DFT results

Sr2Ag2AsPO8 [Amm2], +2% uniaxial strain along [010] / DD-RSH-CAM / calculated smallest direct gap 6.321 eV
HfGeO4 [I41/a], -1.2% biaxial strain in the (001) plane / HSE06 / calculated smallest direct gap 6.516 eV
Na2BaO2 [P-3m1] / B3PW91 / calculated smallest direct gap 4.729 eV
BaTa2O6 [P-31m] / N12-SX / calculated smallest direct gap 6.260 eV [observed: BaTa2O6 (tetragonal, P4/mbm): band gap 3.8 eV]
MgZn4Se2Te3 [R3m], +2% axial strain along [1-100] at fixed cross-section / HSE06 / calculated smallest direct gap 1.467 eV / energy relative to the unstrained cell 2.747 meV/atom / uniaxial stress, positive in tension 1.577 GPa
PCl3 [P-1] / LDA / calculated smallest direct gap 3.464 eV
Mg2Zn4Se5Te [P3m1] / r²SCAN+SOC / calculated smallest direct gap 0.958 eV
alpha-AgAlO2, (10-10) plane strained biaxially by +1.6% / B1WC (remark: doubtful: the k-points may have missed a band edge, or a crossing of bands) / calculated smallest direct gap 4.308 eV
CsRbCaBrI3 [Imm2] / HSE06 / calculated smallest direct gap 4.938 eV
InAl3P3As [R3m] / SCAN0 / calculated smallest direct gap 3.627 eV
Na3WO3F3 [R3], -1.2% uniaxial strain along [0001] / PBEsol / calculated smallest direct gap 4.729 eV
zincblende BAs, under +2.25% shear between [110] and [001] / HSE06 / calculated smallest direct gap 3.829 eV [observed: unstrained BAs (F-43m): smallest direct gap 4.12 eV (298 K, ellipsometry)]
Zr2Ni2AlSb [I-42d] / r2SCAN / calculated smallest direct gap 0.710 eV
chalcopyrite LiInTe2 / HSE06 / calculated smallest direct gap 2.260 eV [observed: band gap 1.5 eV (tetragonal, direct)]
Cs3RbAu2As2 [Pm], at the lattice parameters of Cs3RbAu2Sb2 / HSE06 / calculated smallest direct gap 1.061 eV
C6N4 [P2_1/c] / HSE06+D3(BJ) / calculated smallest direct gap 3.275 eV